First-principles data

* otherwise clean AlN(10-10), reaction Zn(C2H5)2(g) + NH2* → NH(ZnC2H5)* + C2H6(g) (exchange with a surface group; the two bonds swap partners) at a surface Al atom, a neighbouring N bears H, 1.23 nm² cell: r2SCAN+rVV10 (remark: not checked against measurements; a barrierless path may exist; a higher saddle may lie on the way; a lower path may exist; the saddle covers only a later part of the step; the saddle covers only part of the step) reverse barrier (from the adsorbed products) 0.36 eV
* a-InGaZnO (In:Ga:Zn = 1:1:2), O atom (bonded to 1 In and 2 Ga; 2.74 Å from the defect) at an O vacancy holding one H (charge +1; as H on metal; the missing O was bonded to 1 In, 1 Ga and 2 Zn; nearest metals Ga at 1.8 Å, Zn at 2.2 Å, In at 2.5 Å, Zn at 2.9 Å and Ga at 3.2 Å): HSE06 on r2SCAN geometries (remark: such values missed their lab check; a learned potential made the glass) quadrupole coupling C_Q of ¹⁷O 6.05 MHz
* the gas-phase ligand exchange Cu(iPr-amd) + SiH2Cl2 → CuH + SiHCl2N(C(CH3)(NCH(CH3)2))(CH(CH3)2), iPr-amd: N,N'-diisopropylacetamidinate: r2SCAN-D4//ωB97X-D3(BJ) (remark: not checked against measurements) reaction enthalpy at 298 K -25.3 kJ/mol
* amorphous In-Ga-Zn oxide (In:Ga:Zn = 2:3:1), In atom (bonded to 6 O; 3.83 Å from the defect) at interstitial H (charge -1; as H on metal; nearest metals Ga at 1.7 Å, Zn at 1.8 Å, Ga at 2.7 Å, Ga at 3.1 Å and In at 3.2 Å): DFT-r2SCAN (remark: such values missed their lab check, which had only other elements; a learned potential made the glass; usually not the lowest form at this charge) quadrupole coupling C_Q of ¹¹⁵In 225 MHz, field-gradient asymmetry η 0.36